First-principles data

Compound, Space group, System, Method, Remark, Result
gas-phase dissociation CuCl(py)⁻ → Cu(py) + Cl⁻, -, py: pyridine, ωB97M-V//ωB97X-D3(BJ), not checked against measurements, ΔE_diss(0 K) 2.30 eV
OH-terminated α-cristobalite SiO2(101) bearing 4.9 single Si–OH groups per square nanometer, -, "C atom (in a molecule with no bond to the surface; bonded to 2 H and 2 C; C-C 1.52 Å) of intact adsorbed butanal, surface coverage 0.61 nm⁻²", HSE06 ΔSCF on r2SCAN+rVV10 geometries, "not checked against measurements; at best metastable, as a reacted form is lower", "core-level C 1s binding-energy shift (relative to C bonded to 2 H and 2 C in gaseous butanal, 1.52 and 1.52 Å from its heavy neighbours) -0.10 eV"
copper, Fm-3m, "C_i–C_i defect pair, 108-atom host supercell", PBEsol on rescaled r2SCAN geometries, "not checked against measurements; may not be converged with the k-mesh; only an order of magnitude, with no vibrational entropy", "log₁₀ Keq for the pairing reaction X + Y ⇌ XY at 100 °C (dilute limit, concentrations normalized per host atom) 2.2; log₁₀ Keq for the pairing reaction X + Y ⇌ XY at 400 °C (dilute limit, concentrations normalized per host atom) 1.6"
OH-covered wurtzite CoO(0001) (5.7 bridging OH/nm²) as a model for the native oxide on Co, -, "reaction O-H* + Ru(tmm)(CO)3 → O-Ru(CO)3(tmm·H)* (Ru(tmm)(CO)3 = tricarbonyl(trimethylenemethane)ruthenium) at a full inhibitor layer of acetylacetone (enol) (bound by Hacac + OH* → C5H7O2* + H2O; 2.8 per nm²), lateral cell area 1.40 nm², under 10 Pa of gas", transition-state theory on r2SCAN+rVV10, "not checked against measurements; from a constrained structure, not a true saddle; other bonds change too; with estimated vibrations", "Arrhenius activation energy Ea with the adsorbed state as initial state, T = 250 °C 2.31 eV; log10 of the pre-exponential factor for the reaction from the adsorbed state in s⁻¹ at 250 °C 12.9; log10[k(250 °C)/s⁻¹] for the adsorbed precursor state reacting -9.4; log kb (base 10, backward reaction, s⁻¹) at 250 °C -5.5; decadic logarithm of the reaction probability per incident molecule at 250 °C -22.3"
amorphous gallium zinc oxide with an atomic Ga:Zn ratio of 5:1, -, "O atom (of a hydroxyl; neighbours Ga at 1.86 Å (which has 4 O), Ga at 1.90 Å (5 O); H at 0.983 Å; 0.98 Å from the defect) at interstitial H (charge +1; as a hydroxyl; nearest metals Ga at 2.4 Å, Ga at 2.6 Å, Ga at 2.6 Å, Ga at 2.8 Å and Ga at 3.4 Å)", LAK on r2SCAN geometries, such values missed their lab check; a learned potential made the glass; includes a lasting rearrangement of the glass, electric quadrupole coupling constant C_Q of the O-17 nucleus 7.67 MHz; asymmetry ηQ of the quadrupole coupling tensor 0.57
alpha-gallium(III) nitride, -, "nitrogen-on-gallium antisite defect, lowest-energy configuration for each charge state", DD-r2SCAN, not checked against measurements, "charge-state transition level (0/+) referenced to the VBM 2.09 eV; shift per unit pressure of the (+1/0) defect level measured from the valence band edge, ET − EV 11 meV/GPa; shift per unit pressure of the (+1/0) trap depth measured from the conduction band edge, EC − ET 27 meV/GPa"
amorphous WO3 with 4.1 OH per nm² (a model of tungsten's native oxide), -, "inhibitor layer of trimethoxy(propyl)silane (bound by Si(nPr)(OMe)3 + H* → SiC5H13O2* + CH4O), 1.46 nm² cell", ωB97M-V//r2SCAN+rVV10, r2SCAN+rVV10 missed its lab check on layers' densities and losses; one patch of a glass that a learned potential made, "full-layer coverage, until sites run out or further molecules gain over 1.0 eV less than the first 2.0 molecules per nm²"
product complex (PC) for the silylation Rh(CH2CHCH2)(CO)2(g) + SiH4(g) → Rh(SiH3)(CO)2(g) + CH3CHCH2(g), -, spin-zero state, r2SCAN-D4//ωB97X-D3(BJ), not checked against measurements, enthalpy relative to the separated reactants at 298 K -45.6 kJ mol⁻¹
the gas-phase abstraction WF6 + CH3 → WF5 + CH3F, -, -, r2SCAN-D4//ωB97X-D3(BJ), the same calculation in ωB97M-V missed its lab check on transition metals' reaction enthalpies; strong spin-orbit coupling is left out, enthalpy of reaction at 298 K 90.6 kJ mol⁻¹
H/Si0.5Ge0.5(100)-(2×1) with 1 H on every dimer atom, -, "reaction Si-H* + HfCl4 → Si-HfCl3* + HCl (ligand exchange on a hydrogen-ended surface), cell cross-section 1.22 nm² parallel to the surface", transition-state theory on HSE06-D3(BJ)//r2SCAN+rVV10, not checked against measurements; one random arrangement of the alloy; the products lie above the transition state, "log10 of the surface reaction rate constant in s⁻¹, starting from the adsorbed state, at 300 °C -0.4; log10 of the surface reaction rate constant in s⁻¹, starting from the adsorbed state, at 400 °C 1.7"
cubic diamond (carbon), -, "substitutional nickel impurity, N↑ − N↓ equivalent to 2 μB at q = 0 and 3 μB at q = -1", HISS, the spin is unsure; such values missed their lab check, "Franck–Condon energy EFC in final charge state 0, from the ground-state geometry of initial charge state -1 0.21 eV; mean number of phonons emitted (Huang–Rhys factor) on relaxing in charge state 0 from the charge -1 geometry 4.2; energy of the effective phonon mode at charge 0, 1D configuration coordinate for the 0/-1 transition 49 meV; Franck–Condon energy EFC in final charge state -1, from the ground-state geometry of initial charge state 0 0.22 eV; mean number of phonons emitted (Huang–Rhys factor) on relaxing in charge state -1 from the charge 0 geometry 4.4; energy of the effective phonon mode at charge -1, 1D configuration coordinate for the 0/-1 transition 51 meV"
gas-phase reaction Mo(cyclo[CH2CHCHCHCHCHCH])(CO)2 + Si(OH)2(OSiH3)2 → MoH(cyclo[CH2CHCHCHCHCHCH])(OSi(OH)(OSiH3)2)(CO)2, -, second reactant: a molecular model of a geminal silanol; surface modeled: silica, ωB97X-D3(BJ), -, "ΔrS(298 K, 1 bar) -212.1 J/(mol K); change in zero-point energy on reaction 0.0 kJ mol⁻¹"